Calculated properties

compound  symmetry  system  theory  result  lab value
In2NSb  P-4m2, No. 115  S dopant on a N site, substituted fraction x = 1/8  GGA-PBEsol  lattice constant a 4.051 Å; lattice constant c 5.964 Å; mean distance from the doped site to its 4 nearest neighbours 2.742 Å; change in volume per atom 3.516 %  -
TaC (tantalum carbide)  I4/mmm, No. 139  with -1.6% equibiaxial strain applied parallel to (001)  GGA-PBE  lattice constant a 3.116 Å; lattice constant c 4.509 Å  -
ilmenite-type magnesium metastannate  R-3, No. 148  -  GGA-PBEsol  lattice constant a 5.279 Å; lattice constant c 14.10 Å  a = 5.234 Å (rhombohedral)
TiNbSi4  F222, No. 22  Zn dopant on a Si site (14-fold site), x_Zn = 4.17%  GGA-PBEsol  lattice constant a 4.802 Å; lattice constant b 8.247 Å; lattice constant c 8.585 Å; mean distance from the doped site to its 14 nearest neighbours 2.825 Å; change in volume per atom 0.460 %  -
Na2TeO3 (sodium tellurite)  P321, No. 150  -  GGA-PBEsol  lattice constant a 5.744 Å; lattice constant c 6.457 Å; density 3.989 g/cm³; mean distance to the nearest neighbour 2.068 Å; mean distance from Te to its 3 nearest neighbours 1.885 Å  -
LiC6  P6/mmm  -  GGA-PBE  lattice constant a 4.326 Å; lattice constant c 3.735 Å; density 2.167 g/cm³; mean distance to the nearest neighbour 1.571 Å; shortest distance between two atoms 1.440 Å  a = 4.305 Å (X-ray powder diffraction)
corundum vanadium sesquioxide  R-3c, No. 167  Hf dopant on a vanadium site, x_Hf = 12.5%  GGA-PBEsol  lattice constant a 4.908 Å; lattice constant c 14.20 Å; mean distance from the doped site to its 6 nearest neighbours 2.077 Å; change in volume per atom 5.071 %  -
HfZr2N3  P-3m1, No. 164  -  GGA-PBE  lattice constant a 3.235 Å; lattice constant c 7.931 Å  -
CdSn5O6  Pmm2, No. 25  -  GGA-PBE  lattice constant a 3.934 Å; lattice constant b 11.54 Å; lattice constant c 4.934 Å  -
In2GaN3  P3m1, No. 156  Sn dopant on an In site (site 4 of 4), substituted fraction x = 1/12  GGA-PBEsol  lattice constant a 3.416 Å; lattice constant c 16.79 Å; mean distance from the doped site to its 4 nearest neighbours 2.070 Å; change in volume per atom 0.240 %  -
MnFe3  Cmmm, No. 65  -  GGA-PBEsol  lattice constant a 2.767 Å; lattice constant b 3.925 Å; lattice constant c 7.925 Å; density 8.586 g/cm³; mean distance to the nearest neighbour 2.401 Å; shortest distance between two atoms 2.401 Å  -
Mg2ZnS3  Immm, No. 71  Ag dopant on a Zn site, substituted fraction x = 1/5  GGA-PBE  lattice constant a 3.682 Å; lattice constant b 5.234 Å; lattice constant c 11.03 Å; mean distance from the doped site to its 6 nearest neighbours 2.677 Å; change in volume per atom 1.519 %  -